{"formula": "CrC", "sg": "Fm-3m, cubic", "case": "biaxial ε_∥ = -1%, (001) plane", "xc": "WC", "remark": "doubtful", "total magnetic moment per atom [μB/atom]": 0.27}
{"formula": "Fe2Si", "sg": "P-62m, hexagonal", "xc": "SCAN", "total magnetic moment per atom [μB/atom]": 1.42}
{"formula": "V2WMoS8", "sg": "Imm2, orthorhombic", "xc": "HSE06+D3(BJ)", "total magnetic moment per atom [μB/atom]": 0.17}
{"formula": "Cr3CP", "sg": "Cmcm, orthorhombic", "case": "magnetic moments reversed on every other (100) plane", "xc": "GGA-PBEsol", "total magnetic moment per atom [μB/atom]": 0.00}